DFT results

r2SCAN with HSE06 band edges gives substitutional Sc on the Ti site (ScTi) in anatase TiO₂ (I4₁/amd, #141) (growth conditions chosen to minimise the dopant's formation energy, chemical potentials of -8.03 eV (Sc) and -7.8 eV (Ti) referenced to the elements) (remark: not checked against measurements) an E_f(q = +1, EF = E_VBM) of 1.23 eV. r2SCAN with HSE06 band edges predicts that interstitial Ta in rhombohedral BaTiO3 (R3m) (in the growth that favours it most, with chemical potentials relative to the elements of 0 eV for Ta) (remark: a lower state may be missing; an unsure finite-size correction; the guest may have taken a host atom's site; not checked against measurements) has an E_f(q = +5, EF = E_VBM) of -10.18 eV. r2SCAN with HSE06 band edges gives substitutional Sn on the Se site (SnSe) in cubic MgZn₇Se₈ (F4̄3m, #216) (ordered alloy, 16e Wyckoff site, 4-fold Zn coordination, average bond length 2.47 Å, defect-favouring growth limit, μ_Sn = 0 eV and μ_Se = -1.7 eV referenced to the pure elements) (remark: not checked against measurements) an E_f(q = +2, EF = E_VBM) of 0.75 eV, an E_f(q = +1, EF = E_VBM) of 1.18 eV, an E_f(q = 0, EF = E_VBM) of 2.37 eV, an E_f(q = -2, EF = E_VBM) of 6.43 eV and a formation energy with the Fermi level at midgap of 2.37 eV. r2SCAN with HSE06 band edges gives substitutional Sr on the In site (SrIn) in bixbyite In₂O₃ (Ia3̄, #206) (substitutional 8a site bonded to 6 O, mean bond length at the site 2.18 Å, chemical-potential limit that minimises the formation energy, μ_Sr − μ_Sr(elemental) = -5.3 eV, μ_In − μ_In(elemental) = -2.98 eV) (remark: not checked against measurements) an E_f(q = +1, EF = E_VBM) of 2.03 eV.